DFT results

Crystal  Case  Functional  Remark  Result
monoclinic HfO2(001) hydroxylated to 7.6 bridging OH/nm²  reaction O-Zr(NMe2)3* + H2O → O-Zr(NMe2)2(OH)* + HNMe2 (co-reactant's ligand exchange; following O-H* + Zr(NMe2)4 → O-Zr(NMe2)3* + HNMe2; the grafted Zr is bonded to two O and one OH of the surface), in-plane supercell area of 1.06 nm²  r²SCAN+rVV10  charges from the smooth valence density  Bader charge of the reacting Zr atom at the transition state 2.59 e; Bader charge of the reacting N atom at the transition state -1.29 e; Bader charge of the reacting O atom at the transition state -1.32 e; Bader charge of the reacting H atom at the transition state 0.62 e
β-Si3N4(0001) surface with 6.0 NH2/nm² and 6.0 NH/nm²  reaction N-Zr(NEtMe)3* + N2H4 → N-Zr(NEtMe)2(NHNH2)* + HNEtMe (co-reactant's ligand exchange; following N-H* + Zr(NEtMe)4 → N-Zr(NEtMe)3* + HNEtMe; the grafted Zr is bonded to one NH and one NH2 of the surface), in-plane supercell area of 1.50 nm²  r²SCAN+rVV10  charges from the smooth valence density  Bader charge of the reacting Zr atom at the transition state 2.46 e; Bader charge of the reacting H atom at the transition state 0.47 e